| compound | symmetry | method | energy of formation [eV per atom] |
|---|---|---|---|
| O5 Sr2 W1 | P1 | DFT-HSE06 | -2.7 |
| BaCaTe4 | P4/nbm | r²SCAN+rVV10 | -1.3 |